First-principles data

Compound  Symmetry  Theory  Formation enthalpy [eV atom⁻¹]
triclinic Cu13Au2  P-1, no. 2  r2SCAN  0.00
Ta2Nb9  C2/m  r2SCAN  0.00